Simulation summary

Task: estimate the PBEsol result for silver replacing aluminum at the 60-degree (1/2)⟨110⟩ dislocation in aluminum (Fm$\bar{3}$m, #225) (Burgers vector 1/2⟨110⟩, line along ⟨110⟩, glide plane (111), one defect per 8.5 Å of line).
Answer: Ag nearest-neighbour distance at the dislocation core 2.73 Å, Löwdin charge on Ag at the dislocation core 0.80 e, distance from the dislocation core center to the most stable site 5.7 Å and Voronoi excess volume of its most favourable core site before segregation 5.2 %